DFT results

gaseous S(OiPr)2, name: diisopropoxosulfur by ωB97X-D3(BJ) → S-O distance (center to ligand) 1.626 Å, O-S-O angle 106 degrees
clean Ge(111)-(2×2) adatom reconstruction, reaction PH2C(CH3)3(g) → PHC(CH3)3* + H* (dissociative adsorption; PHC(CH3)3 goes to the Ge rest atom and H to the Ge adatom) at an adatom and the nearest rest atom (bare Ge and bare Ge), in-plane supercell area 1.66 nm² by r²SCAN+rVV10 → zero-point correction to the activation barrier (from the adsorbed state) -0.12 eV, zero-point correction to the transition-state energy (relative to the separated reactants) -0.09 eV, zero-point correction to the adsorption energy before reaction 0.03 eV, zero-point correction to the reaction energy (from the separated reactants to the product) -0.03 eV
atomic F on Si-terminated Mo$_3$Si(110) with 5.9 F per nm² preadsorbed, slab cell with a surface area of 1.35 nm² by RPBE//rev-vdW-DF2 (remark: the same calculation in rev-vdW-DF2 missed its lab check on clean surfaces) → adsorption energy (negative if bound) -3.78 eV, change in adsorption energy from the clean surface (positive if weaker) 0.92 eV
amorphous In-Ga-Zn oxide (In:Ga:Zn = 5:1:6), O atom (neighbours Zn at 2.00 Å (which has 4 O), Zn at 2.01 Å (4 O), In at 2.14 Å (6 O), In at 2.34 Å (6 O)), defect-free, quenched sample 6, 1 eV broadening, energy scale calibrated to ZnO's measured peak by r²SCAN with a full core hole (remark: not checked against measurements; a learned potential made the glass) → peak cross-section of the O K-edge absorption (1st of 2 peaks) 1.10 Mb, peak cross-section of the O K-edge absorption (2nd of 2 peaks) 1.01 Mb
polar orthorhombic Hf$_{0.5}$Zr$_{0.5}$O$_2$ (space group 29) with cation-site Mg at 6.25% and compensating O vacancies on 3.12% of the O sublattice, (001) film, +2% biaxial strain, one Hf$_{15}$Zr$_{15}$Mg$_2$O$_{62}$ SQS, lowest-barrier unconstrained switching path found, 32 f.u. by GGA-PBEsol (remark: not checked against measurements) → switching barrier 19.8 meV per formula unit
monoclinic HfO$_2$, Ca at the Hf position, charge -1, spin 1/2, about C1 symmetry, nucleus: Hf with 7 O at 2.04 to 2.22 Å, 2.2 Å from the atom with the most spin by HSE (remark: this charge is never the stable one; the isotropic part lacks core polarization) → isotropic ¹⁷⁷Hf hyperfine coupling a -15.9 MHz, axial ¹⁷⁷Hf hyperfine coupling b (A∥ = a + 2b) -0.69 MHz
amorphous In-Zn-O with In:Zn = 1:5, H atom (neighbours Zn at 1.71 Å (which has 3 O), In at 1.87 Å (4 O); nearest O at 2.49 and 2.50 Å) at interstitial H (charge -1; as H on metal; nearest metals Zn at 1.7 Å, In at 1.9 Å, Zn at 2.7 Å, Zn at 2.8 Å and Zn at 3.0 Å) by HSE06 on r²SCAN geometries (remark: such values missed their lab check, which had only other elements; a learned potential made the glass; usually not the lowest form at this charge; includes a lasting rearrangement of the glass) → quadrupole coupling C_Q of ²H 0.064 MHz, field-gradient asymmetry η 0.27
amorphous In-Ga-O with In:Ga = 2:1, O atom (of a hydroxyl; neighbours In at 2.12 Å (which has 6 O), In at 2.17 Å (6 O), In at 2.34 Å (6 O); H at 0.998 Å; 1.0 Å from the defect) at interstitial H (charge +1; as a hydroxyl; nearest metals In at 2.4 Å, In at 2.4 Å, In at 2.7 Å, Ga at 2.7 Å and Ga at 2.9 Å) by r²SCAN (remark: not checked against measurements; a learned potential made the glass; without the cell's charged background, about 0.2 eV higher per unit of positive charge; with the core hole its sign may differ) → initial-state O 1s binding-energy shift (relative to its element's mean in the defect-free film) 0.91 eV, initial-state O 1s binding-energy shift (relative to the same atom without the defect) 1.21 eV
corundum-type Ga$_2$O$_3$, Zn at the Ga position, q = +1, S = 2/2, without phonon–carrier scattering, orientational average by PBEsol (partly with r²SCAN force constants) + T-matrix and Boltzmann transport (remark: the same calculation in r2SCAN missed its lab check on dopants that give free carriers; the defect's scattering is probably a little low; leaves out scattering by the defect's spin or reorientation; the change in the bonds probably reaches beyond the atoms calculated; sensitive to a small gap between the defect's levels) → lattice thermal conductivity at 300 K (1e17 defects/cm³) 15.3 W/(m K), lattice thermal conductivity at 300 K (1e18 defects/cm³) 15.2 W/(m K), lattice thermal conductivity at 300 K (1e19 defects/cm³) 15.1 W/(m K), lattice thermal conductivity at 300 K (1e20 defects/cm³) 14.1 W/(m K), lattice thermal conductivity at 300 K (1e21 defects/cm³) 9.81 W/(m K)
anatase (TiO$_2$), Ti vacancy, N↑ − N↓ equivalent to 1 μB at q = -3 and 0 μB at q = -4 by HISS (remark: one charge is never the lowest (negative U); such values missed their lab check) → relaxation energy (charge -3, from the geometry of charge -4) 1.66 eV, Huang Rhys factor (charge -3, from the geometry of charge -4) 35, effective phonon energy (charge -3, along the -3/-4 configuration coordinate) 44 meV, relaxation energy (charge -4, from the geometry of charge -3) 1.88 eV, Huang Rhys factor (charge -4, from the geometry of charge -3) 34, effective phonon energy (charge -4, along the -3/-4 configuration coordinate) 53 meV
In-Ga-Zn oxide (amorphous, 1:2:1 metal atomic ratio), O atom (of a hydroxyl; neighbours In at 2.15 Å (which has 6 O), In at 2.36 Å (6 O), In at 2.47 Å (6 O); H at 0.972 Å; 0.97 Å from the defect) at interstitial H (charge -1; as a hydroxyl; nearest metals In at 2.7 Å, In at 2.9 Å, Ga at 3.1 Å, Ga at 3.2 Å and In at 3.2 Å) by HSE06 on r²SCAN geometries (remark: such values missed their lab check; a learned potential made the glass; metals trap two of the electrons, and in HSE06 such forms are almost never as stable as charge +1; includes a lasting rearrangement of the glass) → quadrupole coupling C_Q of ¹⁷O -6.15 MHz, field-gradient asymmetry η 0.29
tetragonal SrTiO3 (I4/mcm), Al on Ti's site, net spin 1 μB at charge 0 and 0 μB at charge -1 by DD-r²SCAN (remark: one charge is never the lowest (negative U); depends on the cell's size; may include a distortion of the host itself; from an extrapolated curve; such barriers missed their lab check, and real ones can be far lower) → Marcus capture barrier (electron capture at charge 0) 0.95 eV, classical capture barrier from the configuration-coordinate curves (hole capture at charge -1) 0.06 eV, Marcus capture barrier (hole capture at charge -1) 0.07 eV
4H-SiC (P6$_3$mc), defect pair of P at the C position and Mg at the Si position, 4H polytype, charge 0, spin 1/2, on the quasi-cubic site of C and the quasi-cubic site of Si, about Cs symmetry, nucleus: Si with 4 C at 1.85 to 1.89 Å, 1.85 Å from the atom with the most spin, mean of 2 alike by PBEsol on HSE06 geometries (remark: the isotropic part lacks core polarization) → isotropic ²⁹Si hyperfine coupling a 16.9 MHz, axial ²⁹Si hyperfine coupling b (A∥ = a + 2b) 0.22 MHz
(101)-oriented α-cristobalite SiO$_2$ with a single-silanol surface concentration of 4.9 × 10¹⁴ cm⁻², C atom (in C13H17O4Zr; bonded to 3 C and Zr) of the adsorbed product of the step O-Zr(MeCp)2(OMe)* + O3 → O-Zr(MeCp)(OMe)(MeCpO3)* (earlier: Zr(MeCp)2Me(OMe) binds at O-H and loses Me as CH4), coverage 0.61 × 10¹⁴ cm⁻² by r²SCAN+rVV10 (remark: the product may have lower forms) → shortest bond length C-C 1.42 Å, longest bond length C-C 1.50 Å, bond length C-Zr 2.50 Å, height above the adsorbate-free surface's top heavy atom 2.9 Å
the gas-phase ligand exchange Pt(CH3)2(CO)2 + SiCl(CH3)3 → Pt(CH3)Cl(CO)2 + Si(CH3)4 by transition-state theory with Eckart tunneling on ωB97M-V//ωB97X-D3(BJ) (remark: not checked against measurements) → log10 of the reaction probability per collision (100 °C, high-pressure limit) -34.3, log10 of the reaction probability per collision (200 °C, high-pressure limit) -28.4, log10 of the reaction probability per collision (300 °C, high-pressure limit) -24.6, log10 of the reaction probability per collision (400 °C, high-pressure limit) -21.8
splitting of surface-bound Si$_2$H$_6$ into 2 surface-bound SiH$_3$ fragments on molybdenum(321) with a pre-existing fluorine coverage of 10.8 atoms per nm², slab cell with a surface area of 1.11 nm² by optB88-vdW//rev-vdW-DF2 (remark: the same calculation in rev-vdW-DF2 missed its lab check on clean surfaces' barriers; an adsorbate has partly split; an adsorbed state may be short-lived; it may split as it lands; the layer rearranges into a higher form than its reference, and a lower one may exist; the barrier may be too low, as DFT didn't follow the whole path) → activation barrier from the adsorbed reactant 0.69 eV
zinc blende ZnTe, Sb at the Zn position, N↑ − N↓ equivalent to 1 μB at q = +2 and 0 μB at q = +1 by r²SCAN (remark: one charge would lose its carrier to a band; this method missed its lab check) → transition level above valence band (+2/+1) -0.14 eV, transition level below conduction band (+2/+1) 1.94 eV
exit-channel complex of the gas-phase AlH(CH$_3$)$_2$ + TiCl$_4$ → AlH(CH$_3$)Cl + Ti(CH$_3$)Cl$_3$ ligand exchange, 2S+1 = 1 by ωB97M-V//ωB97X-D3(BJ) (remark: not checked against measurements) → enthalpy at 298 K relative to the separated reactants -92.5 kJ/mol
In-Ga-Zn oxide (amorphous, 3:1:1 metal atomic ratio), O atom (bonded to 3 In; 2.11 Å from the defect) at interstitial H (charge +1; as a hydroxyl; nearest metals Zn at 2.4 Å, In at 2.6 Å, In at 2.7 Å, In at 2.8 Å and In at 3.4 Å) by r²SCAN (remark: such values missed their lab check; a learned potential made the glass) → quadrupole coupling C_Q of ¹⁷O 3.24 MHz, field-gradient asymmetry η 0.69
the reaction Ir(hfac)(CO)2* → Ir(CO)2* + hfac* on Ir(111) precovered with 1.2 hfac per nm², 1.61 nm² cell, hfac: hexafluoroacetylacetonate by rev-vdW-DF2 (remark: this method missed its lab check on clean surfaces' barriers; the barrier may be too high, as the path starts above the reactants' lowest state; DFT didn't follow the whole path) → activation barrier from the adsorbed reactant 1.35 eV, energy of the transition state relative to the gas-phase reactant -1.49 eV
reaction of H$_3$O⁺(aq) with the SiO$_2$ model cluster Si(OSiH$_3$)(OH)$_2$-OSiH$_3$ that hydrolyzes the Si–O bond, etchant at 1 mol/L, no additional explicit waters, associative path by ωB97M-V/SMD//B3LYP-D4 (remark: this method missed its lab check; with so few waters the barrier may be far off) → gas-phase electronic part of the Gibbs energy barrier at 25 °C -153.4 kJ/mol, continuum solvation part of the Gibbs energy barrier at 25 °C 188.8 kJ/mol, zero-point part of the Gibbs energy barrier at 25 °C 1.5 kJ/mol, thermal enthalpy part of the Gibbs energy barrier at 25 °C -0.1 kJ/mol, entropic (-TΔS) part of the Gibbs energy barrier at 25 °C 37.7 kJ/mol
GeSe$_2$ glass, one CO molecule, most stable location in one simulation box, center-to-nearest-atom distance in undisturbed glass: 3.29 Å, shortest contact: C···Se 3.41 Å by r²SCAN on r²SCAN+rVV10 geometries (remark: not checked against measurements; a learned potential made the glass) → solution energy (from the free gas, negative if bound) -0.03 eV
monoclinic ZrO$_2$ (P2$_1$/c), Tc at the Zr position, charge +1, spin 1, about C1 symmetry, nucleus: Tc with 7 O at 1.92 to 2.17 Å, part of the defect and with the most spin by HSE (remark: transition-metal guests' couplings missed their lab check; the orbital term is left out, and may be large) → principal ⁹⁹Tc hyperfine value (smallest in size) -256 MHz, principal ⁹⁹Tc hyperfine value (middle in size) -336 MHz, principal ⁹⁹Tc hyperfine value (largest in size) -406 MHz, core-polarization part of the isotropic ⁹⁹Tc hyperfine coupling -83.0 MHz
ceria (CeO$_2$), Se at the O position by HSE (remark: r2SCAN misplaces the host's 4f levels; an unsure finite-size correction; the host's gap may be too narrow) → transition level above valence band (+6/0) 2.19 eV, transition level below conduction band (+6/0) 1.44 eV